vapor-phase ligand metathesis of MoCl5 with Si2H6 giving MoHCl4 and SiH3SiH2Cl by transition-state theory with Eckart tunneling on PBE0-D3(BJ)//ωB97X-D3(BJ) (remark: not checked against measurements) → log10 k_HPL at 100 °C (k in cm³/molecule/s) -20.9, log10 k_HPL at 200 °C (k in cm³/molecule/s) -19.6, log10 k_HPL at 300 °C (k in cm³/molecule/s) -18.7, log10 k_HPL at 400 °C (k in cm³/molecule/s) -18.1